Q: What does DFT (LDA) give for the (100) niobium diphosphide surface (space group C2/m, No. 12) (3.9 Å slab) (remark: doubtful: it includes the strain energy of another functional's geometry)?
A: The surface formation energy is 2.4 J/m^2.